Relaxed structures from a DFT study of C on As's site at the B core of the 30° Shockley partial in BAs (F-43m)

They can include metastable forms and reference structures, such as a clean host or a free molecule. Learned potentials proposed many of the starting structures, and made any amorphous part.

The defect in the dipole's cell (As287B288C, charge -1), relaxed in r2SCAN:
576
Lattice="18.0959 -16.6167 0.8433 17.1672 16.6167 -0.6945 0 0 13.5337" pbc="T T T"
As 10.554 7.954 -0.266
B 12.53 8.64 -0.168
B 24.281 8.593 -0.182
B 14.58 3.106 -0.057
As 14.531 5.178 -0.113
As 20.431 5.175 -0.077
B 16.489 5.865 -0.091
B 22.387 5.869 -0.108
As 16.469 7.937 -0.104
As 22.333 7.925 -0.139
B 18.427 8.621 -0.099
As 12.545 10.726 -0.146
As 18.429 10.693 -0.076
B 14.524 11.401 -0.085
B 20.382 11.377 -0.095
As 18.515 2.415 -0.018
B 20.452 3.108 -0.041
As 20.404 13.449 -0.04
As 14.57 13.477 -0.016
B 16.547 14.168 0.008
As 16.665 -0.352 0.089
B 12.799 0.332 0.078
B 18.595 0.343 0.068
B 22.655 -2.402 0.223
As 10.906 -0.389 0.152
B 10.939 -2.475 0.257
As 24.709 -5.847 0.379
B 9.053 -5.308 0.405
As 9.053 -3.288 0.398
As 26.685 -3.006 0.422
As 7.102 -5.967 0.513
B 26.681 -5.122 0.472
B 5.178 -2.48 0.609
As 5.227 -0.376 0.742
B 28.7 -2.351 0.776
B 3.343 0.35 0.828
As 34.771 -0.354 0.972
B 32.855 0.356 1.019
As 3.544 2.434 1.007
B 5.55 3.111 1.083
As 28.836 -0.26 1.155
As 5.592 5.191 1.157
B 29.107 3.193 1.287
B 7.579 5.857 1.32
As 29.066 5.234 1.362
B 9.566 8.667 1.39
As 9.649 2.364 1.499
As 27.161 2.604 1.518
As 11.566 5.172 1.495
As 13.519 7.947 1.54
As 25.267 7.895 1.497
As 21.444 2.423 1.649
B 11.609 3.092 1.564
B 23.364 3.132 1.592
As 17.477 5.174 1.61
As 23.391 5.19 1.587
B 13.532 5.868 1.558
B 19.426 5.861 1.602
As 19.404 7.928 1.589
B 15.486 8.631 1.583
B 21.352 8.614 1.56
As 15.496 10.707 1.608
As 21.347 10.676 1.577
B 17.46 11.392 1.626
As 8.095 -0.567 1.748
B 21.535 0.354 1.73
As 15.578 2.412 1.662
B 17.522 3.104 1.66
B 25.412 5.804 1.739
As 17.498 13.466 1.688
B 19.458 14.159 1.678
B 17.745 -13.473 1.845
As 13.748 -0.363 1.804
As 19.604 -0.347 1.762
As 25.4 -0.269 1.755
B 9.904 0.312 1.81
B 15.678 0.341 1.771
As 15.786 -14.169 1.855
As 17.787 -11.401 1.908
B 19.753 -10.712 1.925
As 19.775 -8.636 1.95
B 15.853 -7.949 1.948
As 15.844 -5.882 1.935
B 17.792 -5.186 1.923
As 17.751 -3.115 1.874
B 13.837 -2.435 1.887
B 19.696 -2.418 1.87
B 13.866 -10.701 1.977
As 13.903 -8.644 1.982
B 21.741 -7.946 1.992
As 21.737 -5.866 1.974
B 11.941 -5.216 1.993
B 23.7 -5.163 2.036
As 11.913 -3.148 1.951
As 23.67 -3.08 1.965
B 25.622 -2.337 2.021
As 25.694 -8.657 2.139
B 10.017 -7.982 2.089
As 10.015 -5.939 2.088
B 8.07 -2.573 2.079
As 27.677 -5.847 2.208
B 6.123 -5.262 2.216
B 27.143 0.64 2.182
As 6.132 -3.209 2.251
B 29.662 -5.18 2.376
B 6.348 0.314 2.412
As 29.699 -3.094 2.45
B 31.707 -2.433 2.526
As 2.383 -0.362 2.503
B 0.465 0.35 2.551
As 31.895 -0.347 2.695
B 30.019 0.366 2.775
As 6.554 2.384 2.768
As 30.07 2.466 2.926
B 8.577 3.029 3.093
B 26.237 3.613 3.143
As 8.578 5.14 3.057
C 26.212 5.28 3.129
B 27.84 5.818 3.064
As 10.554 7.955 3.117
B 10.555 5.856 3.151
B 22.349 5.861 3.245
As 22.333 7.926 3.236
B 12.529 8.643 3.216
B 24.278 8.624 3.171
As 12.542 10.731 3.238
As 12.621 2.402 3.306
As 24.373 2.528 3.277
B 14.575 3.103 3.329
B 20.453 3.106 3.336
As 14.528 5.177 3.271
As 20.411 5.175 3.292
B 16.487 5.864 3.292
As 16.469 7.937 3.279
B 18.426 8.623 3.283
As 18.431 10.695 3.306
B 14.521 11.403 3.302
B 20.386 11.381 3.286
As 20.418 13.454 3.339
B 18.614 0.341 3.446
B 24.378 0.415 3.391
As 18.518 2.413 3.362
As 14.562 13.48 3.373
B 16.538 14.169 3.397
As 18.698 -14.175 3.525
B 20.675 -13.478 3.55
As 16.68 -0.354 3.467
As 22.492 -0.311 3.46
B 12.741 0.332 3.482
B 14.84 -13.461 3.574
As 14.859 -11.393 3.629
As 20.727 -11.404 3.617
B 16.815 -10.706 3.61
As 16.834 -8.636 3.633
B 18.791 -7.945 3.637
As 18.782 -5.872 3.624
B 14.855 -5.204 3.626
B 20.738 -5.178 3.645
As 14.821 -3.131 3.58
As 20.699 -3.103 3.588
B 10.926 -2.461 3.644
B 16.758 -2.428 3.553
B 22.648 -2.388 3.61
As 10.81 -0.395 3.557
B 22.706 -10.722 3.679
As 10.95 -8.713 3.749
As 22.731 -8.637 3.7
B 12.906 -7.99 3.682
As 12.912 -5.914 3.672
B 24.705 -7.947 3.796
As 24.712 -5.848 3.762
B 9.028 -5.241 3.791
As 9.015 -3.176 3.79
As 26.7 -3.018 3.797
As 7.092 -5.941 3.883
B 26.688 -5.128 3.851
B 5.207 -2.483 3.989
B 27.211 0.635 3.994
B 28.726 -2.366 4.136
As 5.342 -0.395 4.1
B 3.414 0.34 4.182
As 34.746 -0.354 4.38
As 28.965 -0.283 4.414
B 32.823 0.355 4.43
As 3.557 2.428 4.382
B 5.557 3.105 4.455
As 5.597 5.188 4.535
B 25.417 5.804 4.568
As 27.19 2.596 4.685
B 29.129 3.201 4.654
As 29.069 5.238 4.666
B 7.582 5.856 4.701
As 25.269 7.893 4.805
B 9.566 8.667 4.774
As 9.622 2.355 4.889
B 11.596 3.083 4.95
As 11.56 5.166 4.88
As 23.39 5.193 4.887
B 13.529 5.864 4.942
As 13.518 7.944 4.923
B 21.35 8.612 4.937
As 25.528 -0.253 5.014
As 15.581 2.413 5.042
As 21.437 2.425 5.036
B 17.524 3.104 5.041
B 23.355 3.136 4.963
As 17.477 5.174 4.993
B 19.425 5.861 4.98
As 19.402 7.928 4.969
B 15.486 8.628 4.966
As 15.498 10.704 4.99
As 21.343 10.673 4.96
B 17.463 11.39 5.008
B 15.689 0.341 5.14
B 21.514 0.355 5.137
As 17.503 13.465 5.067
B 19.464 14.159 5.056
As 15.777 -14.17 5.245
B 17.74 -13.473 5.234
As 13.766 -0.362 5.167
As 19.592 -0.347 5.163
B 9.797 0.299 5.247
As 17.784 -11.4 5.291
B 13.865 -10.697 5.318
B 19.751 -10.71 5.309
As 19.775 -8.634 5.333
B 15.853 -7.948 5.328
As 15.843 -5.881 5.318
B 17.79 -5.186 5.306
As 11.917 -3.149 5.325
As 17.749 -3.115 5.258
As 23.683 -3.069 5.342
B 13.84 -2.435 5.264
B 19.693 -2.419 5.256
As 13.905 -8.641 5.356
B 10.019 -7.982 5.444
B 21.742 -7.944 5.375
As 10.016 -5.94 5.448
As 21.74 -5.862 5.356
B 11.943 -5.216 5.368
B 23.707 -5.157 5.416
B 25.647 -2.325 5.382
As 25.694 -8.658 5.522
B 8.044 -2.566 5.547
As 27.674 -5.846 5.593
B 6.118 -5.267 5.6
As 6.118 -3.218 5.651
B 29.657 -5.177 5.763
As 29.689 -3.088 5.843
B 31.69 -2.428 5.918
As 8.034 -0.562 5.912
As 2.413 -0.363 5.863
B 6.233 0.332 5.852
B 0.496 0.35 5.915
As 31.8 -0.336 6.108
B 29.85 0.392 6.197
As 6.528 2.396 6.162
As 30.025 2.47 6.317
As 8.573 5.141 6.443
As 26.246 5.197 6.433
B 28.172 5.901 6.418
B 8.567 3.034 6.481
B 26.278 3.125 6.504
B 10.553 5.855 6.535
As 10.554 7.954 6.5
B 24.28 8.593 6.525
As 24.353 2.45 6.646
B 22.381 5.869 6.601
As 22.333 7.925 6.611
B 12.53 8.64 6.598
As 12.545 10.726 6.618
B 24.511 0.391 6.739
As 12.63 2.403 6.685
As 18.514 2.415 6.747
B 14.58 3.106 6.71
B 20.45 3.109 6.717
As 14.531 5.179 6.654
As 20.426 5.176 6.661
B 16.489 5.865 6.676
As 16.469 7.937 6.663
B 18.426 8.621 6.666
As 18.429 10.693 6.69
B 14.525 11.401 6.682
B 20.382 11.377 6.67
As 20.404 13.449 6.726
As 14.571 13.476 6.749
As 22.559 -0.331 6.819
B 12.799 0.332 6.844
B 18.595 0.343 6.833
B 16.547 14.168 6.775
As 18.708 -14.175 6.903
B 20.683 -13.48 6.927
B 16.756 -2.423 6.937
As 10.906 -0.389 6.919
As 16.665 -0.352 6.854
B 14.817 -13.47 6.962
As 14.839 -11.399 7.001
As 20.731 -11.405 6.996
B 16.804 -10.71 6.987
As 16.831 -8.638 7.014
B 18.789 -7.947 7.019
As 18.782 -5.873 7.006
B 14.861 -5.192 7.01
B 20.739 -5.18 7.027
As 14.821 -3.122 6.964
As 20.701 -3.105 6.969
B 10.939 -2.475 7.022
B 22.655 -2.401 6.989
B 22.709 -10.726 7.06
As 10.992 -8.658 7.123
As 22.731 -8.639 7.082
B 12.934 -7.957 7.063
As 12.922 -5.894 7.054
As 24.709 -5.848 7.145
B 24.705 -7.948 7.179
As 7.102 -5.967 7.25
B 9.054 -5.308 7.165
B 26.682 -5.124 7.237
As 9.053 -3.288 7.163
As 26.688 -3.009 7.187
B 5.178 -2.48 7.375
B 28.708 -2.368 7.542
As 5.226 -0.376 7.51
B 3.343 0.35 7.595
As 34.771 -0.354 7.738
B 32.855 0.356 7.783
As 3.544 2.434 7.774
B 5.55 3.111 7.849
As 28.852 -0.29 7.922
As 5.591 5.191 7.924
B 29.113 3.186 8.063
As 29.131 5.234 8.09
B 7.578 5.857 8.086
As 27.18 2.525 8.248
B 25.262 5.904 8.177
As 25.244 7.947 8.209
B 9.566 8.665 8.157
As 9.648 2.364 8.266
B 11.609 3.092 8.331
B 23.366 3.128 8.345
As 11.566 5.172 8.263
As 23.334 5.193 8.299
B 13.533 5.868 8.326
As 13.519 7.948 8.307
B 21.355 8.611 8.319
As 21.349 10.674 8.34
As 15.579 2.414 8.429
As 21.44 2.423 8.411
B 17.524 3.104 8.426
As 17.483 5.174 8.374
B 19.437 5.862 8.36
As 19.407 7.928 8.352
B 15.487 8.63 8.35
As 15.496 10.706 8.375
B 17.461 11.391 8.393
B 19.458 14.158 8.445
As 8.094 -0.568 8.515
As 19.602 -0.347 8.528
As 25.397 -0.289 8.518
B 15.679 0.342 8.537
B 21.533 0.352 8.495
As 17.499 13.466 8.455
As 15.787 -14.17 8.62
B 17.746 -13.473 8.611
As 17.752 -3.113 8.64
B 19.696 -2.419 8.636
As 13.749 -0.362 8.57
B 9.904 0.311 8.577
As 17.784 -11.402 8.669
B 13.905 -10.7 8.725
B 19.751 -10.713 8.688
As 13.913 -8.638 8.743
As 19.773 -8.637 8.715
B 15.859 -7.946 8.712
As 15.847 -5.878 8.701
As 21.735 -5.869 8.74
B 17.794 -5.184 8.689
As 11.914 -3.146 8.717
As 23.666 -3.089 8.731
B 13.838 -2.433 8.653
B 10.025 -7.986 8.842
B 21.739 -7.949 8.758
B 11.944 -5.214 8.758
B 23.698 -5.169 8.802
B 8.071 -2.574 8.846
B 25.619 -2.352 8.787
As 25.693 -8.658 8.906
As 10.016 -5.937 8.851
B 27.167 0.574 8.941
As 27.677 -5.85 8.974
B 6.128 -5.274 8.973
As 6.134 -3.216 9.014
B 29.665 -5.189 9.143
As 29.706 -3.108 9.217
B 6.347 0.313 9.179
B 31.71 -2.437 9.294
As 2.383 -0.363 9.27
B 0.465 0.35 9.317
As 31.903 -0.352 9.462
B 30.026 0.353 9.542
As 6.554 2.384 9.535
As 30.078 2.456 9.694
As 8.577 5.139 9.824
B 28.168 5.919 9.804
B 8.577 3.028 9.86
B 26.212 3.285 9.905
As 26.21 5.287 9.897
B 10.555 5.855 9.918
As 10.554 7.955 9.885
B 24.275 8.614 9.939
As 24.329 2.461 10.045
As 14.533 5.177 10.038
B 22.358 5.869 10.012
As 16.472 7.937 10.046
As 22.329 7.93 10.003
B 12.529 8.641 9.985
As 12.543 10.728 10.008
As 12.622 2.402 10.073
As 18.52 2.415 10.13
B 14.576 3.104 10.096
B 20.457 3.107 10.103
As 20.417 5.175 10.058
B 16.495 5.864 10.06
B 18.43 8.621 10.051
As 18.434 10.693 10.073
B 14.522 11.402 10.07
B 20.39 11.378 10.053
As 14.564 13.478 10.141
As 20.42 13.451 10.106
As 16.683 -0.35 10.234
As 22.478 -0.334 10.226
B 12.742 0.332 10.249
B 18.616 0.344 10.213
B 24.362 0.371 10.158
B 16.54 14.168 10.165
As 18.699 -14.175 10.291
B 14.846 -13.463 10.341
B 20.675 -13.478 10.316
As 14.827 -3.122 10.347
B 16.762 -2.422 10.32
As 10.81 -0.395 10.324
As 14.874 -11.395 10.396
As 20.724 -11.404 10.383
B 16.823 -10.707 10.376
B 22.704 -10.723 10.446
As 16.837 -8.636 10.4
B 12.941 -7.953 10.448
B 18.791 -7.946 10.404
As 12.929 -5.892 10.438
As 18.781 -5.874 10.391
B 14.867 -5.191 10.393
B 20.736 -5.184 10.412
As 20.694 -3.111 10.355
B 10.926 -2.461 10.411
B 22.64 -2.404 10.377
As 11.001 -8.655 10.513
As 22.729 -8.638 10.467
As 24.711 -5.851 10.528
B 24.704 -7.949 10.563
As 7.094 -5.946 10.649
B 9.03 -5.244 10.558
B 26.688 -5.132 10.618
As 9.015 -3.177 10.557
As 26.701 -3.026 10.565
B 5.21 -2.492 10.756
B 27.229 0.57 10.764
B 28.736 -2.386 10.903
As 5.343 -0.399 10.867
B 3.415 0.338 10.949
As 34.747 -0.354 11.148
As 3.558 2.427 11.149
As 28.986 -0.313 11.183
B 32.826 0.354 11.199
B 5.556 3.105 11.222
As 5.595 5.188 11.302
B 29.133 3.195 11.412
As 27.212 2.517 11.489
As 29.138 5.238 11.467
B 7.581 5.856 11.468
B 9.565 8.667 11.542
As 11.56 5.166 11.647
As 25.244 7.949 11.628
As 9.622 2.354 11.656
B 11.596 3.083 11.717
B 23.361 3.13 11.744
As 23.333 5.195 11.708
B 13.53 5.864 11.709
B 25.261 5.908 11.655
As 13.518 7.944 11.69
As 19.406 7.927 11.74
B 15.487 8.627 11.733
B 21.354 8.609 11.712
As 21.345 10.67 11.731
As 25.525 -0.274 11.78
As 15.583 2.414 11.809
As 21.436 2.423 11.807
B 17.527 3.104 11.809
As 17.486 5.174 11.764
B 19.44 5.861 11.757
As 15.499 10.703 11.757
B 17.464 11.39 11.775
As 17.504 13.464 11.834
B 19.465 14.158 11.823
As 13.766 -0.361 11.935
As 19.591 -0.347 11.931
B 15.69 0.342 11.907
B 21.515 0.351 11.905
As 15.781 -14.17 12.013
B 17.742 -13.473 12.002
As 17.75 -3.114 12.026
B 13.841 -2.433 12.031
B 19.693 -2.419 12.024
B 9.796 0.298 12.014
As 17.783 -11.401 12.063
B 13.91 -10.697 12.105
B 19.75 -10.71 12.078
As 13.915 -8.636 12.129
As 19.774 -8.635 12.101
B 15.86 -7.945 12.097
B 21.741 -7.945 12.143
As 15.847 -5.878 12.086
As 21.738 -5.865 12.124
B 11.946 -5.215 12.137
B 17.793 -5.184 12.074
As 11.917 -3.148 12.094
As 23.679 -3.077 12.11
B 10.025 -7.988 12.222
As 10.017 -5.94 12.218
B 23.705 -5.162 12.183
B 25.644 -2.339 12.151
As 25.694 -8.658 12.289
B 8.044 -2.567 12.314
As 27.673 -5.846 12.362
B 6.123 -5.28 12.377
As 6.12 -3.225 12.421
B 29.657 -5.179 12.534
As 29.69 -3.091 12.616
As 2.414 -0.364 12.63
B 6.233 0.331 12.619
B 31.69 -2.429 12.686
As 8.034 -0.563 12.679
B 0.496 0.35 12.683
As 31.803 -0.337 12.878
As 6.528 2.395 12.929
B 29.855 0.391 12.965
As 30.027 2.471 13.085
B 8.567 3.034 13.248
As 8.573 5.141 13.21
B 28.17 5.899 13.188
B 26.277 3.127 13.281
As 26.246 5.199 13.346
B 10.553 5.855 13.302
As 24.355 2.449 13.426
B 24.513 0.39 13.507
As 12.63 2.403 13.452
As 22.561 -0.331 13.587
As 18.709 -14.176 13.671
B 14.819 -13.469 13.728
B 20.684 -13.48 13.695
As 14.821 -3.123 13.732
As 20.701 -3.105 13.737
B 16.756 -2.423 13.705
As 14.844 -11.399 13.792
As 20.731 -11.405 13.765
B 16.807 -10.71 13.767
B 22.709 -10.725 13.828
As 16.832 -8.638 13.786
As 22.731 -8.639 13.85
B 12.933 -7.958 13.834
B 18.79 -7.947 13.789
As 12.922 -5.895 13.824
As 18.782 -5.873 13.775
B 14.861 -5.192 13.778
B 20.739 -5.18 13.795
As 10.992 -8.659 13.903
B 24.705 -7.948 13.946
